Formula & System & Theory & Remark & Result \\
\hline
an isolated pair of neutral Fe and Tl atoms & lowest electronic state found, head-on collision, by centre-of-mass energy & scalar-relativistic CCSD(T) & not checked against measurements; lacks spin-orbit coupling, which matters here; less sure, as one determinant describes the pair poorly & apsis of the collision at 3 eV 1.936 Å; apsis of the collision at 10 eV 1.694 Å; apsis of the collision at 30 eV 1.440 Å \\
an isolated pair of neutral Kr and Rh atoms & lowest electronic state found, head-on collision, by centre-of-mass energy & scalar-relativistic MP2 & not checked against measurements & apsis of the collision at 1 eV 2.032 Å; apsis of the collision at 3 eV 1.868 Å; apsis of the collision at 10 eV 1.638 Å; apsis of the collision at 30 eV 1.400 Å; apsis of the collision at 100 eV 1.133 Å; apsis of the collision at 300 eV 0.901 Å \\
isolated neutral Ne–Hg atom pair & lowest state found, impact parameter b = 0, vs. E$_{cm}$ & scalar-relativistic MP2 & not checked against measurements & apsis of the collision at 1 eV 2.193 Å; apsis of the collision at 3 eV 1.883 Å; apsis of the collision at 10 eV 1.562 Å; apsis of the collision at 30 eV 1.292 Å; apsis of the collision at 100 eV 1.006 Å; apsis of the collision at 300 eV 0.760 Å \\
isolated neutral Ge–Ir atom pair & lowest state found, impact parameter b = 0, vs. E$_{cm}$ & scalar-relativistic ωB97M-V & not checked against measurements & apsis of the collision at 1000 eV 0.670 Å; apsis of the collision at 3000 eV 0.4964 Å \\
isolated neutral Os–Os atom pair & lowest state found, impact parameter b = 0, vs. E$_{cm}$ & scalar-relativistic r2SCAN & not checked against measurements & apsis of the collision at 300 eV 0.994 Å; apsis of the collision at 1000 eV 0.768 Å; apsis of the collision at 3000 eV 0.583 Å \\
isolated neutral Sb–Pt atom pair & lowest state found, impact parameter b = 0, vs. E$_{cm}$ & scalar-relativistic MP2 & not checked against measurements & apsis of the collision at 300 eV 1.016 Å \\
isolated neutral N–Ca atom pair & lowest state found, impact parameter b = 0, vs. E$_{cm}$ & scalar-relativistic ωB97M-V & not checked against measurements; the basis may hold a barely bound electron too tightly & apsis of the collision at 300 eV 0.545 Å \\
isolated neutral Ca–Tl atom pair & lowest state found, impact parameter b = 0, vs. E$_{cm}$ & scalar-relativistic r2SCAN & not checked against measurements & apsis of the collision at 300 eV 0.884 Å; apsis of the collision at 1000 eV 0.642 Å; apsis of the collision at 3000 eV 0.452 Å \\
isolated neutral As–Pb atom pair & lowest state found, impact parameter b = 0, vs. E$_{cm}$ & scalar-relativistic ωB97M-V & not checked against measurements; lacks spin-orbit coupling, which matters here & apsis of the collision at 1 eV 1.940 Å; apsis of the collision at 3 eV 1.851 Å; apsis of the collision at 10 eV 1.674 Å; apsis of the collision at 30 eV 1.452 Å; apsis of the collision at 100 eV 1.182 Å \\
isolated neutral K–Ga atom pair & lowest state found, impact parameter b = 0, vs. E$_{cm}$ & scalar-relativistic Hartree-Fock & not checked against measurements & apsis of the collision at 1000 eV 0.519 Å; apsis of the collision at 3000 eV 0.3471 Å \\
isolated neutral Se–Ag atom pair & lowest state found, impact parameter b = 0, vs. E$_{cm}$ & scalar-relativistic ωB97M-V & not checked against measurements & apsis of the collision at 1 eV 1.867 Å; apsis of the collision at 3 eV 1.774 Å; apsis of the collision at 10 eV 1.596 Å; apsis of the collision at 30 eV 1.378 Å; apsis of the collision at 100 eV 1.121 Å; apsis of the collision at 300 eV 0.894 Å \\
isolated neutral In–I atom pair & lowest state found, impact parameter b = 0, vs. E$_{cm}$ & scalar-relativistic r2SCAN & not checked against measurements & apsis of the collision at 1000 eV 0.735 Å; apsis of the collision at 3000 eV 0.530 Å \\